First-principles data

AK13 run on ordered CdS0.25Se0.5Te0.25 (R3m, No. 160) finished: computed energy band gap = 1.4 eV
r2SCAN+D3(BJ) run on As7BiS12 (Pm, No. 6), -1.6% biaxial strain in the (010) plane finished: first-shell As bond distance (max.) = 2.688 Å, out-of-plane strain normal to (010) = 0.568 %
r2SCAN+SOC run on C4Nb3ScY (Cm, No. 8) finished: DOS within ~0.2 eV of EF = 0.317 states/eV per atom
rev-vdW-DF2 run on ordered GeS0.5Se0.5 (Pmc2_1, No. 26) finished: direction-averaged hole mass mh (harmonic mean) = 0.429 m_0